GaMn2O6 (space group Pnnm) | r2SCAN | density ρ: 5.37 g/cm3 | energy above the convex hull of competing phases: 101 meV per atom | cohesive energy: 4.75 eV per atom | Fermi-level density of states: 0.53 per eV per atom
CoGe2 (space group Cmce) | r2SCAN | density ρ: 8.00 g/cm3 | energy above the convex hull of competing phases: 60 meV per atom | cohesive energy: 4.17 eV per atom | Fermi-level density of states: 0.33 per eV per atom; vs observed: CoGe2 (face-centered orthorhombic): density 7.5 g/cm³
BiCuO2 (space group P21/m) | r2SCAN+U | density ρ: 7.80 g/cm3
Cu3Ba3KP3 (space group R3m) | r2SCAN+rVV10 | density ρ: 4.52 g/cm3 | energy above the convex hull of competing phases: 91 meV per atom | cohesive energy: 3.78 eV per atom | Fermi-level density of states: 0.29 per eV per atom